{"formula": "intermetallic Y3Pd4Ga4", "sg": "C2/m, #12", "case": "neutral vacancy on the Pd sublattice (VPd) (6-fold site), 33-atom cell, μ_i = μ_i(pure element)", "xc": "GGA-PBEsol", "formation energy [eV]": 2.09}
{"formula": "ZrTiTe3", "sg": "P21/m", "case": "(010) surface, 7.6 Å film", "xc": "GGA-PBEsol", "surface energy [J/m²]": 0.79}
{"formula": "GeSi3VW", "sg": "Amm2, #38", "case": "neutral vacancy on the Ge sublattice (v_Ge), simulation box of 36 atoms", "xc": "r2SCAN meta-GGA", "mean outward shift of the defect site's first shell of neighbours [Å]": -0.035, "largest shift of a host atom [Å]": 0.147}
{"formula": "Zr2AuGe2", "sg": "P4/mbm", "case": "(100) surface, 3.4 Å film", "xc": "GGA-PBEsol", "calculated band gap [eV]": 0.00}
{"formula": "AsSZr", "sg": "Immm, #71", "case": "(100) slab, 3.6 Å thick layer", "xc": "r²SCAN+SOC", "work function [eV]": 3.93}
{"formula": "calcium phosphide CaP", "sg": "P-62m, #189", "case": "Sb on the P site (SbP) (site 2 of 2), 1 in every 36 substituted", "xc": "HSE06 hybrid DFT", "substitution energy [eV]": 0.76}
{"formula": "O8Pb2TeU", "sg": "P2_1/c, #14", "case": "neutral vacancy on the O sublattice (VO) (site 4 of 4), simulation box of 24 atoms", "xc": "HSE06 hybrid DFT", "calculated widest gap near the Fermi level [eV]": 3.202, "calculated gap between filled and empty levels [eV]": 3.202}
{"formula": "Zr3RhN", "sg": "Cmcm", "case": "(110) surface, 9.4 Å film", "xc": "HSE06 hybrid DFT", "work function [eV]": 3.24}
{"formula": "intermetallic Sr2MgAg", "sg": "P4/mmm, #123", "xc": "r2SCAN meta-GGA", "formation energy [eV per atom]": -0.13}
{"formula": "sodium aluminum fluoride NaAlF4", "sg": "Cmcm, #63", "case": "(110) slab, 7.1 Å thick layer", "xc": "r2SCAN meta-GGA", "ionization energy [eV]": 8.62}
{"formula": "Zr2Nb2C3", "sg": "R-3m", "xc": "GGA-PBEsol", "density of states within about 0.2 eV of the Fermi level [states/eV per atom]": 0.585, "shear modulus (Hill average) [GPa]": 90.50, "Young's modulus (Hill average) [GPa]": 236.5, "elastic constant C11 [GPa]": 391.1, "elastic constant C12 [GPa]": 97.69, "elastic constant C13 [GPa]": 134.1}
{"formula": "magnesium lanthanum germanide Mg6La2Ge3", "sg": "P-62m, #189", "case": "(10-10) slab, 7.1 Å thick layer", "xc": "r2SCAN meta-GGA", "remark": "doubtful", "density of states within about 0.2 eV of the Fermi level [states/eV per atom]": 0.361}
{"formula": "SrMg2Rh", "sg": "R3m", "case": "(11-20) surface, 9.2 Å film", "xc": "HISS", "work function [eV]": 3.15}
{"formula": "cadmium bismuth selenide Cd7BiSe8", "sg": "Cm, #8", "case": "closely spaced impurity pair", "xc": "HSE06 hybrid DFT", "remark": "doubtful: it includes the strain energy of another functional's geometry", "interaction energy of the pair (negative for attraction) [eV]": -0.991}
{"formula": "InGaAl2P4", "sg": "I-42m", "case": "(100) surface, 13.9 Å film", "xc": "DFT-LDA", "ionization energy [eV]": 5.51}
{"formula": "intermetallic Mn2Fe", "sg": "C2/c, #15", "case": "(001) slab, 5.9 Å thick layer", "xc": "GGA-PBEsol", "remark": "doubtful", "work function [eV]": 5.14}